DFT results

Calculations on a metal with a share of the trapped electrons at interstitial H (charge -1; with two electrons trapped on metals) in amorphous InGaZnO4 of low density (4.75 g/cm³) with r2SCAN ΔSCF (remark: not checked against measurements; a learned potential made the glass; without the cell's charged background, about 0.2 eV higher per unit of positive charge; some sites may ionize in a larger cell; some sites include a lasting rearrangement of the glass; most sites are probably less stable than at charge +1) yield a ΔEB(In 3d) relative to the In average in the defect-free film (mean of 32 sites where the atom is In) of -0.59 eV, a ΔEB(In 3d) relative to the In average in the defect-free film (minimum of 32 In sites) of -1.55 eV, an In 3d core-level shift (CLS) from the mean In 3d BE of the defect-free film, maximum across the 32 sites that are In of 0.01 eV, an In 3d BE shift vs. the defect-free film's In mean (average of the 6 sites with 2 O as bonded neighbors) of -0.53 eV, an In 3d BE shift vs. the defect-free film's In mean (average of the 17 sites with 3 O as bonded neighbors) of -0.58 eV and an In 3d BE shift vs. the defect-free film's In mean (average of the 6 sites with 4 O as bonded neighbors) of -0.67 eV.
Calculations on an In atom (bonded to 6 O at 2.08 to 2.42 Å; 3.3 Å from the defect's centre; 4.4 Å into the amorphous InGaZnO4 from the interface) at a Ga vacancy with added 2 H (charge -1; 2.0 Å into the amorphous InGaZnO4 from the interface) in a stack of bilayer of a-Al2O3 on top of a-InGaZnO4 with HSE06 ΔSCF (remark: atoms' shifts narrowly missed their lab check; one small model of the interface; includes a wider rearrangement of the stack; a lower structure may be missing) yield a ΔBE(In 3d) vs. the interior mean of defect-free amorphous InGaZnO4 of -0.15 eV.